Simulation summary

Within PBEsol, Mn at the Σ5 (210)[001] symmetric tilt grain boundary of Cu (fcc) (solute coverage of 1.17 nm⁻²) (remark: the same calculation in r2SCAN missed its lab check) is found to have a solute segregation energy from its most stable site in bulk Cu to the most favourable segregation site (negative for exothermic segregation) of -0.17 eV.